Computed values

With r2SCAN ΔSCF on r2SCAN+rVV10 geometries, we obtain for a C atom (in a molecule with no bond to the surface; bonded to 2 H, C and P) of intact adsorbed BuPO3H2 on a-SiO₂ functionalized with OH at 4.1 groups/nm² (coverage 0.69 × 10¹⁴ cm⁻²) (remark: its lab check passed, but had no case like this; one small patch, and a learned potential made the glass; the surface is metastable, as it has a lower form) a core-level C 1s binding energy (from the vacuum level of the adsorbate-free surface, calibrated to one measured line) of 290.43 eV.